Simulation summary

LDA run on indium aluminum gallium nitride InAl4GaN6 (#156), under biaxial strain of +2% in the (10-10) plane finished: lattice constant c = 15.77 Å, density = 4.543 g/cm³, mean distance to the nearest neighbour = 1.920 Å, shortest distance from In to its first shell of neighbours = 2.064 Å, longest distance from In to its first shell of neighbours = 2.199 Å, strain normal to the (10-10) plane = -1.319 %
PBEsol run on CMg2OSr (#156), under biaxial strain of -1.6% in the (10-10) plane finished: lattice constant c = 6.302 Å, density = 3.604 g/cm³, mean distance to the nearest neighbour = 2.296 Å, shortest distance from Mg to its first shell of neighbours = 2.207 Å, longest distance from Mg to its first shell of neighbours = 2.254 Å, strain normal to the (10-10) plane = 1.001 %
PBEsol run on Hg6S2SeTe3 (#157), under biaxial strain of -2.25% in the (10-10) plane finished: lattice constant c = 7.074 Å, density = 8.016 g/cm³, mean distance to the nearest neighbour = 2.614 Å, shortest distance from Te to its first shell of neighbours = 2.744 Å, longest distance from Te to its first shell of neighbours = 2.798 Å, strain normal to the (10-10) plane = 2.764 %
rev-vdW-DF2 run on BAs (P-6m2) (remark: doubtful) finished: lattice constant c = 7.454 Å